We ran DFT-HSE06 on Sn2ZnC3N6 in C2/m (at 16 GPa) and found that its lattice parameter a is 5.475 Å, its b is 10.86 Å, its lattice parameter c is 5.231 Å, its crystal density is 4.952 g/cm³, its mean nearest-neighbor separation is 1.472 Å and its ⟨d⟩ from the Sn site to its 6 NNs is 2.441 Å. When AgAuSc in I4mm (+2% uniaxial strain along [110]) is calculated with DFT-r2SCAN, the lattice parameter a is 3.574 Å, the lattice parameter c is 8.748 Å, the crystal density is 10.40 g/cm³, the mean nearest-neighbor separation is 2.861 Å, the min. Au–1NN distance is 2.856 Å and the distance from Au to its farthest first-shell neighbor is 2.996 Å.